We ran r2SCAN+D4 on the (0001) surface of CuAlP2Se6 [R3, no. 146] and found that its surface energy γ is 0.14 J m-2.

When the (121) surface of FeCo2Si3 [Pnma, no. 62] is calculated with r2SCAN meta-GGA, the surface energy γ is 2.28 J m-2.

When the (1-10) surface of Cd3SnTe5 [P1] is calculated with r2SCAN+rVV10, the surface energy γ is 0.44 J m-2.

When the (11-1) surface of SrTaF7 [P21/m, no. 11] is calculated with r2SCAN meta-GGA, the surface energy γ is 0.32 J m-2.

When the (211) surface of KLi2SbTe4 [I-42m] is calculated with r2SCAN+rVV10 (remark: perhaps lowered by a distortion), the surface energy γ is 0.35 J m-2.

We ran r2SCAN+U on the (211) surface of Cu3Ti2Ta2O12 [Pn-3] (remark: may be polar) and found that its surface energy γ is 1.50 J m-2.

When the (20-1) surface of K17CuC18O18N18 [C2, no. 5] is calculated with r2SCAN meta-GGA, the surface energy γ is 0.31 J m-2.

When the (10-10) surface of InAlS3 [P31c, no. 159] is calculated with r2SCAN+rVV10 (remark: perhaps lowered by a distortion), the surface energy γ is 0.71 J m-2.